Simulation summary

clean (100) surface of TiN, reaction Mo(CO)6 → MoC6O6* (in which its C bonds to the surface's N), 1.16 nm² supercell
functional: rev-vdW-DF2//r2SCAN+rVV10
remark: r2SCAN+rVV10 missed its lab check on barriers
reaction barrier from the adsorbed state: 0.63 eV
saddle-point energy relative to the isolated reactants: -0.47 eV

aminated monoclinic HfO2(001), with 3.8 bridging NH2 and 3.8 bridging OH per nm², reaction O-H* + MoO2Cl2 → O-MoO2Cl* + HCl, 1.06 nm² cell
functional: r2SCAN+rVV10
remark: this method missed its lab check on barriers; a lower path may exist; the products lie above the transition state; the saddle may be that of another motion; the slab has a lower form
reaction barrier from the adsorbed state: 1.20 eV
saddle-point energy relative to the isolated reactants: -0.72 eV

methylated amorphous SiO2 (a model of SiOCH), with 2.8 Si-CH3 and 1.4 OH per nm², reaction O-H* + NiCp2 → O-Ni(C5H5)* + CpH (NiCp2 = bis(cyclopentadienyl)nickel), 1.45 nm² cell
functional: ωB97M-V//r2SCAN+rVV10
remark: r2SCAN+rVV10 missed its lab check on barriers; one patch of a glass that a learned potential made; the slab may have a lower form
reaction barrier from the adsorbed state: 1.01 eV
saddle-point energy relative to the isolated reactants: 0.32 eV